Computed values

Crystal, Space group, Case, Theory, Remark, Result, experimental value
Ge6SSe4Te, P1, "neutral V_Ge (site 4 of 6), 24-atom supercell, elemental reference states", LDA, doubtful: it includes the strain energy of another functional's geometry, defect formation energy 0.63 eV, -
GeNb2O6, Cc, -, SevenNet-0 (machine-learned potential), -, K_0 85 GPa, -
AgAlCd2Se4(100) slab, I-42m, 9.0 Å thick film, HSE06, -, theoretical VBM–CBM gap 1.91 eV, -
CrW8(100) slab, I4/mmm, 9.4 Å thick film, HSE06, doubtful: it includes the strain energy of another functional's geometry, surface formation energy 4.38 J/m^2, -
Ca3Hf2N6Ta, C2/m, -, HSE03, -, average DOS within approximately ±0.4 eV of the Fermi level 0.141 states/eV per atom, -
La2Pt3Sn, P63/mmc, -, r2SCAN, -, lattice parameter a 4.539 angstrom; cell length c 16.34 angstrom, -
beta-cristobalite SiO2, I-42d, -, PBEsol, -, theoretical maximum bandgap in the neighbourhood of the Fermi energy 5.814 eV; theoretical ε(lowest unoccupied) − ε(highest occupied) 5.814 eV, "SiO2 (amorphous, fused silica): band gap 9.0 eV (298 K)"
B8 aluminum phosphide, -, "Si_P, 4.17% Si-doped", HSE06, -, average DOS within approximately ±0.4 eV of the Fermi level 0.117 states/eV per atom, -
ordered AlP0.5Sb0.5(110) slab, I-42d, 4.1 Å thick film, PBEsol, -, surface formation energy 0.63 J/m^2, -
Mg2Pb3S2Se3, Imm2, -, r2SCAN, -, cell volume per atom 25.0 Å³ per atom, -
Mg3Sc12Zr, P4/mmm, -, N12, -, average DOS within approximately ±0.4 eV of the Fermi level 1.690 states/eV per atom, -
InSc2Zr(100) slab, I4/mmm, 6.6 Å thick film, r2SCAN, -, average DOS within approximately ±0.2 eV of the Fermi level 1.576 states/eV per atom, -
NbPd2, I4/mmm, -, optB88-vdW, doubtful: it includes the strain energy of another functional's geometry, E_form -0.36 eV atom⁻¹, -
Nb4NiP(101) slab, P4/mcc, 5.8 Å thick film, PET-OMat-S (machine-learned potential), -, surface formation energy 2.13 J/m^2, -
GeTi(001) slab, Cmcm, 5.5 Å thick film, vdW-DF2, doubtful: it includes the strain energy of another functional's geometry, surface formation energy 0.97 J/m^2, -
Al3PtSi2Y3, P-62m, "neutral Y_i, 27-atom supercell, elemental reference states", PBEsol, -, defect formation energy 5.85 eV, -